{"compound": "Cl adsorbed on clean diamond C(100)-2×1 with unbuckled dimers, 15.8 atoms/nm²", "system": "reaction Cl(g) → Cl(surface), 1.01 nm² slab cell", "method": "rev-vdW-DF2//r2SCAN+rVV10", "remark": "r2SCAN+rVV10 missed its lab check on metals; a rebuilt layer, which a real surface needn't reach; r2SCAN+rVV10's magnetism here may be an artefact", "mean reaction energy (from zero up to this coverage) [eV]": -2.32}
{"compound": "initially bare β-Si3N4(10-10), after adsorbing 4.5 HBr per nm²", "system": "reaction HBr(g) → HBr(surface, split or whole), 1.32 nm² cell", "method": "HSE06//r2SCAN+rVV10", "remark": "not checked against measurements; a rebuilt layer, which a real surface needn't reach", "mean reaction energy (from zero up to this coverage) [eV]": -3.47, "mean reaction energy (from 3.0 per nm² up to this coverage) [eV]": -2.33}
{"compound": "(2×1) Ge(100) with H on every dimer atom, one each, after 3.1 nm⁻² of the H is displaced by F", "system": "reaction H(surface) + 1/2 F2(g) → F(surface) + 1/2 H2(g), 1.28 nm² slab cell", "method": "HSE06//r2SCAN+rVV10", "remark": "r2SCAN+rVV10 missed its lab check on metals", "mean reaction energy (from zero up to this coverage) [eV]": -3.08}
{"compound": "S/Ru(10-10) with 1.1 S atoms nm⁻² adsorbed on the originally clean surface", "system": "reaction 1/2 S2(g) → S(surface), 0.92 nm² slab cell", "method": "rev-vdW-DF2//r2SCAN+rVV10", "remark": "r2SCAN+rVV10 missed its lab check; r2SCAN+rVV10's magnetism here may be an artefact", "mean reaction energy (from zero up to this coverage) [eV]": -3.59}
{"compound": "InP(110) slab, initially bare, with Cl surface coverage of 12.2 atoms per square nanometre", "system": "reaction 1/2 Cl2(g) → Cl(surface), 1.47 nm² slab cell", "method": "HSE06//r2SCAN+rVV10", "remark": "r2SCAN+rVV10 missed its lab check on metals; a rebuilt layer, which a real surface needn't reach", "mean reaction energy (from 10.9 per nm² up to this coverage) [eV]": -1.21}
{"compound": "initially bare monoclinic WO₃ (001) surface after exchanging 3.7 O nm⁻² for 2 Br apiece", "system": "reaction O(surface) + 2 HBr(g) → 2 Br(surface) + H2O(g), 1.08 nm² slab cell", "method": "r2SCAN+rVV10", "remark": "not checked against measurements", "mean reaction energy (from zero up to this coverage) [eV]": -0.89, "mean reaction energy (from 2.8 per nm² up to this coverage) [eV]": -1.21}
{"compound": "4H-SiC(11-20) with 14.9 Cl per nm² adsorbed onto the initially bare surface", "system": "reaction HCl(g) → Cl(surface) + 1/2 H2(g), 1.07 nm² slab cell", "method": "rev-vdW-DF2//r2SCAN+rVV10", "remark": "r2SCAN+rVV10 missed its lab check on metals; a rebuilt layer, which a real surface needn't reach", "mean reaction energy (from zero up to this coverage) [eV]": -0.91}
{"compound": "initially bare GaN(10-10), after replacing 3.0 N per nm² by 3 F each", "system": "reaction N(surface) + 3/2 F2(g) → 3 F(surface) + 1/2 N2(g), 0.99 nm² cell", "method": "RPBE//r2SCAN+rVV10", "remark": "not checked against measurements", "mean reaction energy (from zero up to this coverage) [eV]": -10.27}